DFT results

NbCoRu [P6$_{3}$/mmc] by DFT-r2SCAN -> largest atomic moment 0.65 μB, magnetisation 0.00 T, size of the spin polarisation at Fermi level 0.00 %, lead of parallel spins over the best other order -7 meV per magnetic atom
(0001)-oriented Ta$_{2}$CTe$_{2}$ surface [P-3m1] by vdW-DF-cx -> surface energy 0.23 J/m2
Hf2ZrSb [Cmcm] by DFT-r2SCAN -> volume 22.5 Å³/atom
Heusler Ni$_{2}$TiGa by DFT-r2SCAN -> spin polarisation of the current, negative for the minority spin 0.00 %, lowest plasma frequency of any direction 4.11 eV, highest plasma frequency of any direction 4.11 eV, resistivity times mean free path 9.4 10⁻¹⁶ Ω m², resistivity times mean free path, along the best axis 9.4 10⁻¹⁶ Ω m², resistivity times mean free path, along the worst axis 9.4 10⁻¹⁶ Ω m²
(101)-oriented RhGe surface [Pnma] by DFT-r2SCAN -> work function 4.86 eV
NaBa$_{3}$Mg$_{8}$(PO$_{4}$)$_{8}$ [P-1] by r2SCAN0 -> density 2.96 g/cm³, energy above competing phases 79 meV/atom
pyrite-type CdS2 [Pa-3] by DFT-r2SCAN -> magnetic moment 0.00 μB/atom
hexagonal HfRuP by DFT-r2SCAN -> magnetic moment 0.00 μB/atom
(013)-oriented BaNd$_{2}$CoO$_{5}$ surface [Immm] by r2SCAN+U -> adsorption energy of H on an anion 0.09 eV
Ba$_{2}$NF [R-3m] by DFT-r2SCAN -> depth of the self-trapped hole's level 0.91 eV, hole self-trapping energy 0.37 eV, hole hopping barrier 0.05 eV
Zr$_{5}$O$_{2}$N$_{5}$ [C2/m], interstitial H (H$_{i}$) by DFT-r2SCAN -> binding energy of one added H atom -0.57 eV, volume that one added H atom takes up 2.2 Å³, change of the cell's net moment with one H atom added 0.00 μB
B1 BaO, non-spin-polarized by DFT-r2SCAN -> theoretical band gap 2.38 eV [experiment: BaO (Fm-3m): band gap 3.8 eV]
LiPdTe [F-43m] by DFT-r2SCAN -> bulk modulus 72 GPa
CdAl$_{4}$As$_{4}$S [R3m] by HSE06 with spin-orbit coupling where it matters, averaged at 300 K, over all directions -> mean hole mass in HSE06 0.59 mₑ
YAl$_{3}$N$_{4}$ [Cm] by evGW0 from r2SCAN -> least direct gap by evGW0 4.84 eV
Ag6CdCl8 [Fm-3m] by r2SCAN+rVV10 -> density 5.24 g/cm³, energy above competing phases 4 meV/atom, cohesive energy 2.88 eV/atom
Na$_{2}$SnSe$_{3}$ [P2$_{1}$/c] by DFT-PBEsol -> density 4.06 g/cm³, energy above competing phases 28 meV/atom [experiment: Na2SnSe3 (orthorhombic): density 3.86 g/cm³ (single crystal, calculated from X-ray cell)]
(10-12)-oriented Ti$_{4}$SiN$_{3}$ surface [P6$_{3}$/mmc] by r2SCAN+rVV10 -> work function 3.44 eV
Cu$_{6}$Zn$_{3}$Sn$_{3}$Se$_{4}$S$_{8}$ [Cm], neutral missing Se atom (VSe) by DFT-HSE06 -> change of the net moment by a vacancy 0.00 μB
Sr$_{3}$Al$_{2}$O$_{6}$ [I4/mmm] by an optimally tuned hybrid (PBE-based, with a spin-orbit correction) -> theoretical excess of the least direct gap over the band gap, by the optimally tuned hybrid 0.22 eV
Pt2ZnAl [I4/mmm], no spin by DFT-r2SCAN -> density 14.11 g/cm³, cohesive energy 4.94 eV/atom, states at Fermi level 0.204 per eV per atom
Ti5Sn2C3 [R-3m] by r2SCAN+rVV10 -> formation energy -0.89 eV/atom
K$_{2}$Lu(CO$_{3}$)(PO$_{4}$) [P2$_{1}$/m] by r2SCAN+U, at the ground state's structure -> estimated depth of Ce³⁺'s 5d level below the conduction band 0.80 eV
(112)-oriented MgIn$_{2}$GeN$_{4}$ surface [I-42m] by DFT-r2SCAN (remark: may be polar) -> surface energy 2.14 J/m2